DFT results

crystal & case & method & remark & result \\
\hline
regular-density glassy SiO$_2$ (structure created by bond switching) & one triplet O2 molecule, at one cell's bottleneck, in a ring of 7 Si and 7 O atoms, centred 2.36 Å from the nearest atom of the undisturbed glass, closest contact O to O 2.48 Å & PBE0-D3(BJ) on r2SCAN+rVV10 geometries & the same calculation in r2SCAN+rVV10 missed its lab check on average over such films; the glass is a bond-switching model; the search can miss sites where the gas takes an electron or reacts & permeation activation energy E$_P$ (maximum along the most favorable pathway through the glass, measured from the free gas) 0.92 eV; migration barrier from the lowest-energy site to the highest saddle point on the most favorable path through the glass 1.16 eV \\
brookite TiO2 with 7 Ge for Ti in 8 formula units & one quasi-random cell, stress-free, space group P1 & r2SCAN+rVV10 & not checked against measurements; the brookite cell's phonons weren't tested & shortest cell length 5.009 Å; middle lattice parameter 5.305 Å; longest lattice parameter 8.837 Å; V per formula unit 29.35 Å^3; maximum displacement from an ideal lattice site 0.08 Å \\
single Ir atom on suspended graphene with a one-ring pore (six C atoms removed) and N substituted at its 6 rim sites & - & rev-vdW-DF2 on r2SCAN+rVV10 geometries & the same calculation in r2SCAN+rVV10 missed its lab check & binding strength at the deepest site, measured from the isolated atom (positive if bound) 5.49 eV; most favourable site energy, adatom on the perfect sheet taken as zero -3.98 eV \\
antiparallel SnS$_2$-on-ZrS$_2$ bilayer along the AbC AcB → AbC BaC sliding path & sites lettered from the bottom, anions in capitals, strained to a common lattice & optB86b-vdW & not checked against measurements; sensitive to the choice of valence shells & interlayer binding energy (in AbC AcB stacking) 20.92 meV/Å²; sliding barrier (out of AbC AcB stacking) 21.52 meV per unit cell; sliding barrier per area (out of AbC AcB stacking) 1.853 meV/Å²; sliding barrier (out of AbC BaC stacking) 7.92 meV per unit cell; peak interlayer shear stress (out of AbC AcB stacking) 393 MPa \\
H$_2$O(a) + I(a) → HI(a) + OH(a) on tetragonal MoSi$_2$(112) (Si-terminated) & - & r2SCAN+rVV10//rev-vdW-DF2 & not checked against measurements & reaction energy relative to isolated adsorbed species, without coadsorbate interactions 0.44 eV \\
beta-N$_4$Si$_3$ & Ti replacing Si, with the pure elements as reservoirs & rev-vdW-DF2 with HSE06 band edges & not checked against measurements & ΔH$_f$ (E$_F$ = E$_{VBM}$ + E$_g$/2) 0.26 eV; favored charge state for the Fermi level at the gap center 0.00 e \\
porous carbon-doped oxide (SiCOH) with a methyl-to-silicon ratio of 2:3 (Si$_{27}$C$_{18}$O$_{45}$H$_{54}$ supercell) & reaction Si-O + HF → Si-F + H-O of one molecule with one Si-O bond, at one 1.62 Å bond picked for a low transition state, with the attacked Si bonded to 3 O and 1 C, and the leaving O to 2 Si at an angle of 136° to the bond & PBE0-D3(BJ) on r2SCAN+rVV10 geometries & the same calculation in r2SCAN+rVV10 missed its lab check on reaction energies; the glass is a bond-switching model & product-state energy with the free molecule plus empty glass as the zero of energy (negative = more stable) -0.15 eV \\
Cl substituting for Co at the Σ11 (113)[1-10] symmetric tilt grain boundary in fluorite CoSi2 & one solute atom per 0.94 nm² & r²SCAN & not checked against measurements; the host has moments that may be an artifact; the fracture surfaces are metastable & Rice-Wang ΔW$_{sep}$ per solute, no solute migration to a better surface site after cleavage (< 0 embrittling) -3.72 eV; change in work of separation per area, solute retained at the site exposed by cleavage -0.64 J/m2; free-surface segregation energy ΔE$_{seg}$^FS in CoSi$_2$, relative to the solute on a substitutional bulk site, with the solute where cleavage leaves it (negative = segregation favored) -4.63 eV \\
clean TiN(100) surface & MoF6 adsorbed on a full inhibitor layer of 3-hexyne (bound by hexyne → C6H9* + ½ H2; 2.8 per nm²), 1.78 nm² cell & rev-vdW-DF2//r2SCAN+rVV10 & not checked against measurements; its electronic state is in doubt & molecular adsorption energy (negative if bound) -2.75 eV \\
bare ruthenium(0001) & reaction OctPO3H2 → C8H18O3P* + H* (by C-H scission; OctPO3H2 = octylphosphonic acid), 1.57 nm² cell & RPBE//r2SCAN+rVV10 & not checked against measurements & reaction energy with the products still adsorbed and the surface annealed, referenced to the separated reactants 0.76 eV \\
gas-phase dissociative electron attachment e⁻ + SiPh(OMe)3 → Si(OMe)3 + Ph⁻ & - & ωB97M-V//ωB97X-D3(BJ) & not checked against measurements & thermochemical threshold at 0 K 3.56 eV \\
the reaction RhCl(PF3)2* + Si* → Rh(PF3)2* + SiCl* on Rh(211) & - & harmonic transition-state theory on RPBE//rev-vdW-DF2 & the barrier may be far too high, as the path may not begin at the reactant's lowest pose; only an estimate, as no saddle converged; further bonds break past the saddle & log10(k$_{rev}$/s⁻¹) at 300 °C, per site at unit coverages -2.2 \\